We ran PET-MAD-S 1.6 (machine-learned potential) on WAs₂ (tungsten diarsenide) (space group C2/m) (+2.4% (100) biaxial strain) and found that its energy relative to the unstrained cell is 14.16 meV/atom and its mean in-plane stress, positive in tension is 5.530 GPa.

We ran HSE06 on VNi₇ (space group Fm-3m) and found that its density of states within about 0.2 eV of the Fermi level is 0.479 states/eV per atom, its spin polarisation near the Fermi level is 8.47 % and its largest spin moment on one atom is 1.747 μB.

We ran rev-vdW-DF2 on H₆SeSBr₂ (space group R3m) (-1% (0001) biaxial strain) (remark: doubtful: it relaxed to a cell whose proportions differ from the given one's by over 8%) and found that its mean electron mass is 0.32 m_e.

We ran PBEsol on WInO4 (space group P-3m1) (-3% biaxial strain in the (10-10) plane, other dimensions held) (remark: doubtful) and found that its hole mass (harmonic mean over directions) is 3.241 m_e.

We ran Stillinger-Weber (force field) on Zn₄SeTe₂S (space group Cm) (-0.8% axial strain in the [001] direction) and found that its volume is 24.8 Å³/atom.

When Ag₂ZnSnSTe₃ (space group Cm) (-1% (001) biaxial strain) is calculated with PBEsol, the volume is 28.5 Å³/atom.

We ran PBEsol on Au₃Cd₂AsO₆ (space group C2/m) (remark: without LO-TO splitting) and found that its top optical phonon is 652 cm-1.

When CrPTe₃ (space group C2/m) (+2% (001) biaxial strain) is calculated with HSE06, the largest spin moment on one atom is 3.309 μB.

When LaPdCuLi (space group R3m) is calculated with r²SCAN+SOC, the volume is 20.1 Å³/atom.

We ran CHGNet 0.3.0 (machine-learned potential) on TlNiScF₆ (space group P312) and found that its volume is 17.7 Å³/atom.

When Sr2Cu2Al (space group R-3m) (-2.4% biaxial strain in the (0001) plane) is calculated with r²SCAN+SOC, the volume is 27.9 Å³/atom.

When Ir₃AgCu₄ (space group Pmm2) is calculated with PBEsol, the calculated band gap is 0.00 eV.

We ran HSE06 on YLuCu₂In₄ (space group Amm2) and found that its density of states within about 0.2 eV of the Fermi level is 0.350 states/eV per atom.

We ran r²SCAN on TiTaCu₅Pt (space group Pmm2) (-2.4% (001) biaxial strain) and found that its density of states within about 0.2 eV of the Fermi level is 0.633 states/eV per atom and its mean in-plane stress, positive in tension is -5.898 GPa.

We ran r²SCAN on TiWO₅ (space group Pmc2₁) (+1.5% axial strain in the [100] direction) (remark: doubtful) and found that its hole mass (harmonic mean over directions) is 5.056 m_e.

We ran PBEsol+D3(BJ) on BeGa₂Te₄ (space group I-4) and found that its calculated smallest direct gap is 1.182 eV.